Simulation summary

cadmium germanium nitride in Pmc21, orthorhombic | HSEsol | calculated least direct gap: 1.63 eV | density: 6.95 g/cm³ | energy above competing phases: 82 meV/atom
B2 Re1 V1 in Amm2, orthorhombic | r²SCAN | bulk modulus: 340 GPa
K1 Te2 Tl1 in I4/mcm, tetragonal | r2SCAN+rVV10 | calculated least direct gap: 0.51 eV
Fe4 Ge2 Ta1 in R3m, rhombohedral | GGA-PBE | formation energy: -0.18 eV per atom
As4 Ca1 Fe1 La1 in Fmm2, orthorhombic | r²SCAN | density: 5.44 g/cm³ | energy above competing phases: 100 meV/atom | cohesive energy: 4.02 eV/atom | states at Fermi level: 0.11 per eV per atom
B1 Cs1 Sb2 Se5 in P-1, triclinic | r2SCAN+rVV10 | net magnetic moment: 0.00 μB per atom
KLiSi2O5 in P21 | r²SCAN | formation energy: -2.79 eV per atom
L12 Cu3Al | r²SCAN | density: 7.48 g/cm³ | energy above competing phases: 11 meV/atom | cohesive energy: 4.01 eV/atom | states at Fermi level: 0.28 per eV per atom
beta-strontium cyanamide in R-3m, rhombohedral | AFQMC on cohesion (against r2SCAN) | correction by AFQMC to the cohesive energy: -0.09 eV per atom
Au1 Cl2 Li1 in R-3m, rhombohedral | r²SCAN | density: 5.32 g/cm³ | energy above competing phases: 19 meV/atom | cohesive energy: 3.08 eV/atom
ZnCoO2 in Pmc21 | r2SCAN+U | net magnetic moment: 0.00 μB per atom
Ca3 Cu3 Ga1 Zn1 in Cmc21, orthorhombic | GGA-PBE | formation energy: -0.25 eV per atom
La1 Li1 O4 Ti1 in P4/nmm, tetragonal | HSE | calculated band gap: 4.03 eV
Ge3 Ir1 Li1 Mn7 in Imm2, orthorhombic | r²SCAN | formation energy: -0.21 eV per atom
Ag1 F6 K2 Tl1 in P21/c, monoclinic | r²SCAN | net magnetic moment: 0.00 μB per atom
CdV2O6 in Cmce | r2SCAN+rVV10 | energy above competing phases: 25 meV/atom